DFT results

crystal  space group  case  method  remark  result
monoclinic HfO2  -  La–Nb defect pair (La_Hf–Nb_Hf), charge +2, spin 1, about C1 symmetry, nucleus: Nb with 7 O at 1.87 to 2.27 Å, part of the defect, 7.77 Å from the atom with the most spin  r²SCAN on HSE06 geometries  not checked against measurements; the sign means little, as η is near 1  quadrupole coupling eQVzz/h of ⁹³Nb 73.2 MHz
indium gallium oxide (amorphous, 1 In per 1 Ga)  -  O atom (neighbours Ga at 1.92 Å (which has 5 O), Ga at 2.05 Å (4 O), In at 2.19 Å (6 O), In at 2.21 Å (4 O); 2.43 Å from the defect) at an O vacancy holding one H (charge +1; as H on metal; the missing O was bonded to 1 In and 2 Ga; nearest metals Ga at 1.6 Å, In at 2.1 Å, Ga at 2.1 Å, In at 3.5 Å and Ga at 3.7 Å)  HSE06 on r²SCAN geometries  such values missed their lab check; a learned potential made the glass  quadrupole coupling C_Q of ¹⁷O 1.06 MHz; field-gradient asymmetry η 0.48
PdCu  No. 221  under uniaxial tension along [111], all other stress components relaxed  DFT (r2SCAN)  -  lowest phonon frequency (over a small supercell's wavevectors without the translations, negative if imaginary, at 5% tensile strain) 0.94 THz; lowest phonon frequency (over a small supercell's wavevectors without the translations, negative if imaginary, at 7.5% tensile strain) 0.35 THz
reaction Rh(acac)(cod)* → Rh(acac)* + cod* on Rh(111) precovered with 11.4 Al per nm²  -  1.57 nm² cell, acac: acetylacetonate, cod: 1,5-cyclooctadiene  rev-vdW-DF2  this method missed its lab check on clean surfaces' barriers; a bond is so stretched that an adsorbate may be little more than its pieces; the layer has a lower arrangement that the search missed; the barrier may be far too high, as the path may not begin at the reactant's lowest pose; the saddle has no imaginary mode on a rigid slab; the surface itself rearranges; the search may have missed a lower arrangement of the layer  activation barrier from the adsorbed reactant 1.25 eV
otherwise clean Si0.5Ge0.5(001)-(2×1) strained to the Si lattice constant (−2.0%)  -  reaction GaCH3* → Ga* + CH3* (decomposition of an adsorbed fragment; the group's CH3 moves to a surface Ge atom that is two bonds from its site) bridging the two atoms of one dimer (Si and Si), A = 2.36 nm² per surface cell  HSE06-D3(BJ)//r²SCAN+rVV10  not checked against measurements; one random arrangement of the alloy; the initial surface has a lower form; the surface rearranged as it relaxed  reaction energy -0.87 eV; reaction energy (to the product, at the best site found) -1.16 eV
O vacancy with 2 H atoms added near the interface between Al2O3 and GaN(0001)  -  Al2O3/GaN interface #1 (Ga-polar, (0001)), 1.1 Å on the amorphous Al2O3 side  HISS  one site in one model; the same calculation in HSE06 missed its lab check  transition level above valence band of GaN (+2/0) 2.74 eV
clean (001) facet of m-ZrO2  -  etch step CHF3(g) → CF2 (near the surface, with no covalent bond to it) + F (on 2 Zr) + H (on 1 O) (CHF3 breaking its C-F bond), surface area of 1.07 nm² per cell  r²SCAN+rVV10  not checked against measurements; other bonds change too; the surface is metastable, as it has a lower form  activation barrier (from the adsorbed state) 0.74 eV; transition-state energy (relative to the separated reactants) 0.09 eV; reverse barrier 0.46 eV; overall barrier (largest rise from any state to a later one) 0.74 eV
nitrogen diffusion from below toward the Ru(10-10) surface  -  N coverage 4.3 atoms/nm² (3 per cell), most weakly bound atom moving from its most stable subsurface site (depth ≤ 2.15 Å) to its most stable surface site, the rest staying adsorbed  BEEF-vdW on rescaled rev-vdW-DF2 geometries  not checked against measurements  overall barrier (without zero-point energy) 0.02 eV
F_O in amorphous In-Ga-Zn-O (In:Ga:Zn = 5:1:3)  -  original O-site coordination: 1 Zn + 3 In at 2.06, 2.09, 2.12 and 2.46 Å, respectively  DD-PBE0  a learned potential made the glass; not checked against measurements; one site in one model  Fermi level, counted upwards from the conduction band minimum, at which the ion takes two electrons and parts into a neutral O vacancy and a distant ion (charge +1) 0.66 eV
freestanding (-111)-oriented monoclinic ZrO2 (P21/c) thin film with a thickness of 6 cation layers  -  clean surfaces, 2 Y substituting for Zr and 1 O vacancy per 44 Å² cell, dopants in the subsurface (second) cation layer  one-shot HSE06 on r²SCAN+rVV10 orbitals and geometries  not checked against measurements; includes a move of the O vacancy to the surface  solution energy (taking up bixbyite Y2O3 and giving off monoclinic ZrO2) 0.182 eV per Y
reactant complex of the gas-phase ligand exchange TaH3Cp2 + AlCl3 → TaH2Cp2Cl + AlHCl2  -  multiplicity: singlet  r²SCAN-D4//ωB97X-D3(BJ)  not checked against measurements  enthalpy at 298 K relative to the separated reactants -125.7 kJ/mol
antipolar Pbca phase of HfO2 with La substituted on 6.25% of the cation sites and 1.56% of the O sites vacant for charge compensation  -  -3% biaxial strain relative to the polar phase's (111) plane, lowest-energy orientation for this phase, one Hf30La2O63 SQS cell  r²SCAN+rVV10  -  effective coordination number of La 6.4; mean bond length of La 2.352 Å; effective coordination number of Hf 6.7; mean bond length of Hf 2.110 Å; effective coordination number of O 3.3; mean bond length of O 2.114 Å